compound, symmetry, system, experimental value, theory, remark, result
CrCa2P3, P-1, -, -, PBEsol+DMFT, -, largest long-lived d-shell local moment in the paramagnetic state 0.489 μ_B; maximum instantaneous local moment of a d shell 2.018 μ_B; m*/m_band 1.362
BiTe2Br4, P-1, -, -, LDA, -, calculated direct band gap 0.730 eV
C10F22, P-1, -, -, HSE06+D3(BJ), -, E_form -1.56 eV/atom
Zr4MoGa3, I4/mcm, -, -, HSE12s, -, calculated E_gap 0.00 eV
SnIn2AgAu2, R3m, -2.4% biaxial strain in the (0001) plane, -, PBEsol, -, electronic DOS in a window of about ±0.2 eV centered on the Fermi energy 0.329 states/eV per atom; ⟨σ_∥⟩ (tension positive) -1.923 GPa
Nb2V9, C2/m, at 6 GPa, -, LDA, -, electronic DOS in a window of about ±0.4 eV centered on the Fermi energy 1.547 states/eV per atom
SnFe8, I4/mmm, -, -, PET-OMat-S (machine-learned potential), -, elastic constant C11 260.2 GPa; elastic constant C12 24.13 GPa; elastic constant C13 95.40 GPa; elastic constant C33 176.0 GPa; elastic constant C44 39.32 GPa
Ge-IV, -, -, -, GFN1-xTB (tight binding), -, minimum optical phonon frequency ω_min at the Γ point (imaginary modes negative) 75.42 cm-1
Al5N2As2Sb, R3m, -, -, PBEsol, -, electronic DOS in a window of about ±0.2 eV centered on the Fermi energy 0.262 states/eV per atom
ordered Sn0.2Si0.8, I-4m2, -1% biaxial strain in the (001) plane, -, HSE06, -, calculated E_gap 0.83 eV
FeRb2Se2, Ibam, -, -, r2SCAN, -, "shear modulus (VRH average) 9.32 GPa; VRH-averaged elastic modulus E 24.60 GPa; maximum spin magnetic moment on a single atom 3.440 μ_B; ν_VRH 0.320; longitudinal wave velocity of the polycrystalline aggregate 2.966 km/s; speed of sound (shear waves, polycrystal) 1.526 km/s"
33R-SiC, R3m, -2.4% biaxial strain in the (10-10) plane, "unstrained SiC (33R, R3m): a = 3.073, c = 82.94 Å; unstrained SiC (phase not stated): density = 3.2 g/cm³ (fiber)", r2SCAN, -, unit-cell edge length c 81.07 Å; mass density 3.359 g/cm3; nearest-neighbor distance averaged over all atoms 1.853 Å; smallest first-neighbour distance of silicon 1.851 Å; distance from Si to its farthest first-shell neighbor 1.877 Å; ε_zz (z normal to the (10-10) plane) 0.790 %
ordered Al0.5Ga0.5Se, Cm, on the lattice of AlGaTe2, -, PBEsol0, -, calculated direct band gap 1.706 eV
ordered YP0.8Sb0.2, R-3m, -4.5% biaxial strain in the (10-10) plane, -, v2-sregTM, -, electronic DOS in a window of about ±0.2 eV centered on the Fermi energy 0.161 states/eV per atom
Al4Pd5Hf, P4/mmm, -, -, PET-OMat-S (machine-learned potential), -, volume per atom 15.2 Å3/atom
LuFeNO, P4/mmm, spins up-up-down-down, -, HISS, -, maximum spin magnetic moment on a single atom 3.589 μ_B
NdSb2O4Cl, P4/mmm, -, -, PBEsol, -, electronic DOS in a window of about ±0.2 eV centered on the Fermi energy 0.777 states/eV per atom; spin polarization near E_F 97.25 %; shear modulus (VRH average) 41.49 GPa; VRH-averaged elastic modulus E 107.0 GPa; elastic constant C11 183.8 GPa; elastic constant C12 92.85 GPa
Sn2NiCo4Au, Amm2, -, -, SevenNet-0 (machine-learned potential), -, bulk modulus B_0 120 GPa
BeAs2, C2/c, "+1.6% biaxial strain in the (001) plane, other dimensions held", -, HSE06, -, nearest-neighbor distance averaged over all atoms 2.254 Å; smallest first-neighbour distance of arsenic 2.225 Å; distance from As to its farthest first-shell neighbor 2.450 Å
FeLa2BaO6, R-3, -, -, MACE-MPA-0 (machine-learned potential), -, shear modulus (VRH average) 24.53 GPa; VRH-averaged elastic modulus E 64.48 GPa; elastic constant C11 152.5 GPa; elastic constant C12 65.15 GPa; elastic constant C13 8.12 GPa; elastic constant C33 90.67 GPa
VAsSiO, Pmma, -, -, PET-OMat-S (machine-learned potential), -, volume per atom 15.0 Å3/atom
Sn2Ir2La, I4/mmm, -, -, rev-vdW-DF2, -, E_form -0.28 eV/atom
ZnHg5Se5Te, Pmm2, -, -, SevenNet-l3i5 (machine-learned potential), without LO-TO splitting, top zone-centre optical mode 175 cm-1
Cu6SiGe, Pmm2, -, -, r2SCAN, -, a-axis length 4.126 Å; unit cell dimension b 5.206 Å; unit-cell edge length c 4.479 Å; mass density 8.319 g/cm3; nearest-neighbor distance averaged over all atoms 2.531 Å; smallest first-neighbour distance of silicon 2.520 Å